Compound & Symmetry & Functional & Remark & Result \\
\hline
thallium praseodymium promethium telluride (Tl$_{3}$PrPm$_{2}$Te$_{6}$) & C2/m & r²SCAN+rVV10 & - & electron effective mass for density of states calculations 2.1 mₑ; effective conduction band density of states (300 K) 7.5e+19 cm⁻³; ΔE to next CB 0.24 eV; hole eff. mass 0.22 mₑ; density of states effective mass of holes 0.22 mₑ; N$_{V}$ (300 K) 2.5e+18 cm⁻³ \\
Cu2Au8Al3 & Cmmm & DFT (r2SCAN) & - & interband part of Im ε(ω) at a photon energy of 0.5 eV 129; interband part of Im ε(ω) at a photon energy of 0.75 eV 87; interband part of Im ε(ω) at a photon energy of 1 eV 46; interband part of Im ε(ω) at a photon energy of 1.25 eV 27; interband part of Im ε(ω) at a photon energy of 1.5 eV 19; interband part of Im ε(ω) at a photon energy of 2 eV 9.3 \\
Pd-Au-Al compound PdAuAl & P$\bar{6}$2m & DFT (r2SCAN) & - & plasma frequency 5.23 eV; rms band velocity at the Fermi level 9.44 ×10⁵ m/s; electrical resistivity times electron MFP 17.5 ×10⁻¹⁶ Ω m²; lowest plasma frequency ω$_{p}$ 5.04 eV; highest plasma frequency ω$_{p}$ in any direction 5.58 eV; resistivity × MFP along the best axis 14.8 ×10⁻¹⁶ Ω m² \\
RbAsO2 & Pbcm & r²SCAN shifted to the HSE06 gap & - & direct absorption edge (α = 1 μm⁻¹) 5.34 eV; computed offset of the absorption onset above the band gap 0.16 eV; direct absorption edge (α = 10 μm⁻¹) 5.42 eV; α$_{direct}$ at λ = 589 nm 0.00 per μm; η$_{max}$ of an ideal 0.5 μm thick solar cell (direct transitions only) 0.0 % \\
Mg-Ni-Sn compound MgNiSn & Pnma & DFT (r2SCAN) & - & interband part of Im ε(ω) at a photon energy of 3 eV 14; interband part of Im ε(ω) at a photon energy of 5 eV 7.3 \\
Co-Ga compound Co$_{3}$Ga & I4/mmm & DFT (r2SCAN) & - & mean atomic volume 11.6 A^3/atom \\
Na-Hg-In compound NaHgIn & P$\bar{6}$m2 & DFT (r2SCAN) & - & average net Bader charge per Na atom 0.81 e; average net Bader charge per Hg atom -0.68 e; average net Bader charge per In atom -0.13 e \\
lithium holmium germanide (LiHoGe) & P$\bar{6}$2m & DFT (r2SCAN) & - & electric field gradient (EFG) V$_{zz}$ at lithium nuclei 0.05 ×10²¹ V/m²; η$_{Q}$(Li) 0.18; modulus of the lithium nuclear quadrupole coupling e²Qq/h 0.046 MHz; highest pure quadrupole resonance frequency of lithium 0.023 MHz \\
barium lanthanum selenide (BaLaSe$_{2}$) & P6$_{3}$/mmc & r²SCAN+rVV10 & - & formation energy per atom -2.28 eV atom⁻¹ \\
Sr-La-Sn compound Sr$_{2}$La$_{3}$Sn$_{4}$ & P2$_{1}$/c & DFT (r2SCAN) & - & plasma frequency 0.81 eV; rms band velocity at the Fermi level 1.62 ×10⁵ m/s; electrical resistivity times electron MFP 138 ×10⁻¹⁶ Ω m²; lowest plasma frequency ω$_{p}$ 0.62 eV; highest plasma frequency ω$_{p}$ in any direction 0.98 eV; resistivity × MFP along the best axis 106 ×10⁻¹⁶ Ω m² \\
Nb-V-Mo compound NbV$_{2}$Mo & P4/mmm & DFT (r2SCAN) & - & average Bader volume per Nb atom 17.7 Å³; average Bader volume per V atom 12.0 Å³; average Bader volume per Mo atom 18.4 Å³ \\
Y2Mn17C2 & P1 & DFT (r2SCAN) & - & d$_{NN}$(Mn–C) 1.90 angstrom; closest Mn–Mn contact distance 2.49 angstrom; d$_{NN}$(Y–C) 2.57 angstrom \\
sodium promethium holmium sulfide (Na$_{2}$PmHoS$_{4}$) & P2/m & DFT (r2SCAN) & - & electron effective mass for density of states calculations 0.95 mₑ; effective conduction band density of states (300 K) 2.3e+19 cm⁻³; ΔE to next CB 0.04 eV; hole eff. mass 1.2 mₑ; density of states effective mass of holes 2.4 mₑ; N$_{V}$ (300 K) 9.1e+19 cm⁻³ \\
AmIBr & Pnma & hybrid DFT (HSE06) & - & computed energy band gap 2.07 eV \\
LaV(PO$_{4}$)$_{2}$ & C2/m & r²SCAN+U & - & computed smallest direct band-gap energy E$_{g}$,dir 1.59 eV \\
Na2MgCrH6 & P4/mmm & DFT (r2SCAN) & - & formation energy per atom -0.22 eV atom⁻¹ \\
RbPaOS$_{2}$ & P2$_{1}$/m & r²SCAN+rVV10 & - & Rb 4p orbital occupancy per atom 6.0; rubidium 4p band centre (filled states only, valence band top at zero) -9.20 eV; Pa 6d orbital occupancy per atom 2.3; protactinium 6d band centre (filled states only, valence band top at zero) -3.16 eV; Pa 5f orbital occupancy per atom 1.6; protactinium 5f band centre (filled states only, valence band top at zero) -1.39 eV \\
copper rhodium selenide (CuRhSe$_{4}$) & P2/m & DFT (r2SCAN) & metallic, and in good metals electrons carry most of the heat & B/G 1.52; longitudinal acoustic velocity 3.81 km s⁻¹; transverse wave speed c$_{T}$ 2.25 km s⁻¹; mean acoustic wave velocity 2.49 km s⁻¹; θ$_{Debye}$ 271 K; glass limit of κ$_{lat}$ 0.61 W/(m·K) \\
La-Cu-Ga compound LaCu$_{2}$Ga$_{5}$ & Immm & DFT (r2SCAN) & metallic, and in good metals electrons carry most of the heat & B/G 1.80; longitudinal acoustic velocity 4.59 km s⁻¹; transverse wave speed c$_{T}$ 2.59 km s⁻¹; mean acoustic wave velocity 2.88 km s⁻¹; θ$_{Debye}$ 331 K; glass limit of κ$_{lat}$ 0.81 W/(m·K) \\
C11H18Cl3N3O3 & Pc & r²SCAN+rVV10 & - & electron effective mass 13.00 mₑ \\
yttrium gallium silicide (Y$_{2}$GaSi$_{3}$) & Imm2 & DFT (r2SCAN) & - & B$_{0}$ 90 GPa \\
barium copper indium fluoride (BaCuInF$_{7}$) & C2/c & DFT (r2SCAN) & - & electron effective mass for density of states calculations 29 mₑ; effective conduction band density of states (300 K) 4e+21 cm⁻³; energy offset of the next same-spin conduction band 0.00 eV; density of states effective mass of holes 32 mₑ; N$_{V}$ (300 K) 4.5e+21 cm⁻³; energy offset ΔE to the next same-spin valence band 0.00 eV \\
Mg-Ag-Zn compound MgAg$_{3}$Zn & C2/c & DFT (r2SCAN) & - & real part of the dielectric constant at a wavelength of 633 nm -16; imaginary permittivity ε″ at 633 nm 6.7 \\
strontium calcium tin nitride (SrCa$_{2}$SnN) & P4/mmm & r²SCAN+rVV10 & - & net spin magnetisation including spin-orbit coupling 0.33 μB per formula unit \\